DFT results

formula & symmetry & functional & result \\
\hline
Ba$_{2}$SrSb$_{2}$ & P2$_{1}$/c, No. 14 & r²SCAN+rVV10 & electron mass (along b) 0.61 m_e; electron mass (at 19° from [10−1]) 0.99 m_e; electron mass (at 6° from [101]) 1.1 m_e \\
RbAu3S2 & P-3m1 & r²SCAN+rVV10 & electron mass (in the ab plane) 0.35 m_e; electron mass (along c) 0.47 m_e \\